compound  symmetry  system  theory  remark  result
ordered NbAs$_{0.25}$P$_{0.75}$  C2  +1.5% shear strain between [001] and [010]  SevenNet-0 (machine-learned potential)  -  strain-induced change in total energy 0.680 meV/atom; shearing stress 0.868 GPa
indium phosphide (InP)  -  -0.75% uniaxial strain along [110]  GFN1-xTB (tight binding)  -  strain-induced change in total energy 0.330 meV/atom; uniaxial stress (+ tensile, − compressive) -0.541 GPa
FeCoB$_{2}$  Pmn2$_{1}$  +1.5% biaxial strain in the (001) plane  PET-OMat-S (machine-learned potential)  -  strain-induced change in total energy 5.047 meV/atom; mean in-plane stress (negative in compression) 6.715 GPa
SiO2  Cc  +1% uniaxial strain along [010]  PET-OMat-S (machine-learned potential)  -  strain-induced change in total energy 0.196 meV/atom; uniaxial stress (+ tensile, − compressive) 0.413 GPa
HfMoN$_{2}$  P$\bar{6}$m2  +0.75% biaxial strain in the (0001) plane  PET-OMAD-S (machine-learned potential)  -  strain-induced change in total energy 1.584 meV/atom; mean in-plane stress (negative in compression) 3.215 GPa
ordered Ga$_{0.5}$Al$_{0.5}$N  P3m1  +3.6% uniaxial strain along [1-100]  PBE  -  strain-induced change in total energy 13.11 meV/atom; uniaxial stress (+ tensile, − compressive) 10.57 GPa
AlSb  F-43m  -3.6% biaxial strain in the (001) plane  LDA  -  strain-induced change in total energy 20.88 meV/atom; mean in-plane stress (negative in compression) -3.426 GPa
Rb$_{2}$FCl  Pma2  -1.5% uniaxial strain along [100], other dimensions held  PBE  -  strain-induced change in total energy 1.157 meV/atom; uniaxial stress (+ tensile, − compressive) -0.576 GPa
InGa3O6  R3  -0.75% uniaxial strain along [0001]  PET-MAD-S 1.6+D3(BJ) (machine-learned potential)  -  strain-induced change in total energy 0.471 meV/atom; uniaxial stress (+ tensile, − compressive) -1.962 GPa
gallium arsenide (GaAs)  -  +2.4% biaxial strain in the (110) plane, other dimensions held  GFN1-xTB (tight binding)  -  strain-induced change in total energy 10.92 meV/atom; mean in-plane stress (negative in compression) 2.863 GPa
ordered Al$_{0.5}$In$_{0.5}$GaO$_{3}$  P$\bar{3}$m1  +1.5% biaxial strain in the (10-10) plane, other dimensions held  PBEsol  doubtful: it includes the strain energy of another functional's geometry  strain-induced change in total energy 9.264 meV/atom
WReSnSe$_{6}$  Cm  +2% biaxial strain in the (001) plane, other dimensions held  PBE+D3(BJ)  -  strain-induced change in total energy 6.321 meV/atom; mean in-plane stress (negative in compression) 2.295 GPa
α-stannous pyrophosphate  -  +3% biaxial strain in the (001) plane, other dimensions held  PET-OMat-S (machine-learned potential)  -  strain-induced change in total energy 5.187 meV/atom; mean in-plane stress (negative in compression) 1.568 GPa
ZrSi3O8  Fmm2  -2% uniaxial strain along [001]  PBE  -  strain-induced change in total energy 1.942 meV/atom; uniaxial stress (+ tensile, − compressive) -1.355 GPa
NaBiO$_{2}$  C2/c  +0.75% uniaxial strain along [001]  MACE-MPA-0 (machine-learned potential)  -  strain-induced change in total energy 0.301 meV/atom; uniaxial stress (+ tensile, − compressive) 0.803 GPa
magnesium germanium nitride (MgGeN$_{2}$)  P3m1  +3% biaxial strain in the (0001) plane  r²SCAN  -  strain-induced change in total energy 21.01 meV/atom; mean in-plane stress (negative in compression) 8.836 GPa
WRe$_{3}$B$_{8}$  Imm2  +1.2% biaxial strain in the (001) plane  PET-OMAD-S (machine-learned potential)  -  strain-induced change in total energy 6.364 meV/atom; mean in-plane stress (negative in compression) 9.143 GPa
rock-salt LaN  Fm-3m  +3% shear strain between [110] and [001]  LDA  -  strain-induced change in total energy 3.763 meV/atom; shearing stress 2.235 GPa
ordered KTa$_{0.5}$Nb$_{0.5}$O$_{3}$  R3m  +1.5% biaxial strain in the (0001) plane  PBE  -  strain-induced change in total energy 4.583 meV/atom; mean in-plane stress (negative in compression) 3.861 GPa
Hf$_{2}$MoN$_{3}$  P$\bar{3}$m1  +2.4% biaxial strain in the (0001) plane, other dimensions held  PBE  doubtful  strain-induced change in total energy 21.83 meV/atom
In2GaN3  Cm  -0.5% biaxial strain in the (010) plane  GFN1-xTB (tight binding)  -  strain-induced change in total energy 0.364 meV/atom; mean in-plane stress (negative in compression) -0.747 GPa
TiSn2Se6  -  sheet, +1.5% uniaxial strain along a shortest lattice vector  PET-OMat-S+D3(BJ) (machine-learned potential)  -  strain-induced change in total energy 1.498 meV/atom; uniaxial stress (tension positive) 0.783 N/m
ordered Mg$_{0.25}$Zn$_{0.75}$O  Pmm2  -3% biaxial strain in the (001) plane, other dimensions held  PBEsol  -  strain-induced change in total energy 21.44 meV/atom; mean in-plane stress (negative in compression) -9.942 GPa
ordered Ta$_{0.6}$Nb$_{0.4}$Ru  P4/mmm  -3% biaxial strain in the (110) plane  PET-MAD-S 1.6 (machine-learned potential)  doubtful: it relaxed to a cell whose proportions differ from the given one's by over 8%  strain-induced change in total energy 24.16 meV/atom; mean in-plane stress (negative in compression) -9.112 GPa